Computed values

Q: What does HSE06 ΔSCF on r2SCAN geometries give for a hafnium vacancy in ordered Hf0.5Zr0.5O2 in Pc (polar orthorhombic phase, Hf and Zr in alternate (001) planes, charge -2, atom: O with 1 O at 1.48 Å and 1 Zr at 2.13 Å, 1.7 Å from the defect) (remark: such values missed their lab check)?
A: The core-level O 1s binding-energy shift (relative to the same site in the perfect crystal) is 1.19 eV and the core-level O 1s binding-energy shift (relative to the mean over O's sites in the perfect crystal) is 0.95 eV.

Task: estimate the PBEsol ΔSCF on r2SCAN geometries result for a hafnium dopant on a titanium site in rutile O2Ti in P4_2/mnm (charge 0, atom: O with 2 Ti at 1.94 to 1.95 Å and 1 Hf at 2.05 Å, 2.1 Å from the defect) (remark: such values missed their lab check).
Answer: core-level O 1s binding-energy shift (relative to the perfect crystal) 0.05 eV